First-principles data

| Formula | Space group | System | Theory | Remark | Result |
|---|---|---|---|---|---|
| In$_4$B$_3$P$_3$As$_4$ | R3m | at 4.5 gigapascals | PBEsol | - | density of states within about 0.4 eV of the Fermi level 0.145 states/eV per atom |
| Ti$_2$Co$_3$NiAl$_{10}$ | Amm2 | -1.6% axial strain in the [010] direction | r²SCAN+rVV10 | - | density of states within about 0.4 eV of the Fermi level 0.401 states/eV per atom |
| Au$_3$InSbBi | P2$_1$/m | - | r²SCAN | - | density of states within about 0.4 eV of the Fermi level 0.367 states/eV per atom |
| ordered MoZrS$_{2.5}$Te$_{1.5}$ | P3m1 | - | r²SCAN+rVV10 | - | density of states within about 0.4 eV of the Fermi level 0.386 states/eV per atom; shear modulus (Hill average) 16.00 GPa; Young's modulus (Hill average) 42.47 GPa; elastic constant C11 99.21 GPa; elastic constant C12 62.54 GPa; elastic constant C13 12.49 GPa |
| Sr$_2$HfNiO$_6$ | P4/mmm | P4/mmm ordering, 67% unlike pairs | LDA | - | density of states within about 0.4 eV of the Fermi level 0.731 states/eV per atom |
| Cu2SiSe3 | Cm | Cm order | LDA | - | density of states within about 0.4 eV of the Fermi level 0.290 states/eV per atom |
| Ba$_2$AgIn$_2$O$_6$ | C2/m | - | PBEsol | - | density of states within about 0.4 eV of the Fermi level 0.213 states/eV per atom |
| C12H16Cl2AgN4O2 | P-1 | - | r²SCAN | doubtful: a missing or small moment may come from starting with too little spin, or none | density of states within about 0.4 eV of the Fermi level 0.073 states/eV per atom |
| Hf4S2Se5Te | P3m1 | - | HSE06+D3(BJ) | - | density of states within about 0.4 eV of the Fermi level 0.130 states/eV per atom |
| ordered Cu$_2$Zn$_{0.5}$Hg$_{0.5}$SnSe$_2$Te$_2$ | Amm2 | - | WC | - | density of states within about 0.4 eV of the Fermi level 0.202 states/eV per atom |
| Co3Sn4 | C2/m | no spin | EV93 | - | density of states within about 0.4 eV of the Fermi level 0.988 states/eV per atom |
| Co$_3$Ni$_3$Ge$_2$Si$_4$ | Pm | at 8 gigapascals | LDA | doubtful: the average over energy may be far from the value at the Fermi level itself, and can even change the other way | density of states within about 0.4 eV of the Fermi level 0.511 states/eV per atom |
| W$_2$MoCo$_2$Ni$_7$ | C2/m | -1.5% isotropic strain within the (010) plane | HSE06 | - | density of states within about 0.4 eV of the Fermi level 0.604 states/eV per atom |
| U4ReOsAl6 | P-3m1 | +3% uniaxial strain along [0001] | r²SCAN | - | density of states within about 0.4 eV of the Fermi level 0.866 states/eV per atom; spin polarisation near the Fermi level 59.90 %; largest spin moment on one atom 2.386 μB |
| HfPd | Pmma | - | LDA | doubtful: it relaxed to a cell whose proportions differ from the given one's by over 8% | density of states within about 0.4 eV of the Fermi level 0.831 states/eV per atom |
| TiCr$_2$NbO$_8$ | C222 | - | PBEsol | - | density of states within about 0.4 eV of the Fermi level 0.302 states/eV per atom; spin polarisation near the Fermi level 98.46 %; largest spin moment on one atom 2.356 μB |